Simulation summary

1. fragmentation pathway [SnBr₃]⁺ → SnBr₂ + [Br]⁺ (gas phase): ωB97M-V//ωB97X-D3(BJ) (remark: not checked against measurements) reaction energy for dissociation at 0 K 4.83 eV